NaYIrH6 (space group F-43m) was studied in DFT-r2SCAN, where its average volume per atom equals 10 Å³ per atom.

VMnSe3F (space group R-3m) was studied in r2SCAN+rVV10, where its average volume per atom equals 19 Å³ per atom.

Within DFT-r2SCAN, Zn5Au3La (space group P6_3/mmc) is found to have an average volume per atom of 18 Å³ per atom.

Within DFT-r2SCAN, Ca4O3 (space group P-3m1) is found to have an average volume per atom of 17 Å³ per atom.

Fe2CuTlSe2S2 (space group Pm) was studied in DFT-r2SCAN, where its average volume per atom equals 25 Å³ per atom.

Within r2SCAN+U, Ti3SrO4 (space group P-3m1) is found to have an average volume per atom of 15 Å³ per atom.

OsCr2CsO6 (space group P6_3/mcm) was studied in r2SCAN+U, where its average volume per atom equals 17 Å³ per atom.

Within DFT-r2SCAN, Zn2VHf (space group Pmn2_1) is found to have an average volume per atom of 16 Å³ per atom.

SrCuC (space group P-1) was studied in DFT-r2SCAN, where its average volume per atom equals 18 Å³ per atom.

Within r2SCAN+U, CrSc2ZnO6 (space group P2_1/c) is found to have an average volume per atom of 10 Å³ per atom.

Ru2MnSe5 (space group Cmc2_1) was studied in r2SCAN+rVV10, where its average volume per atom equals 19 Å³ per atom.

La3O4 (space group P-3m1) was studied in DFT-r2SCAN, where its average volume per atom equals 18 Å³ per atom.